DFT results

crystal  space group  system  theory  remark  E_surf [J/m²]
Nb2W3  C2/m  (110) surface, 8.5 Å film  AM05  doubtful: it includes the strain energy of another functional's geometry  3.58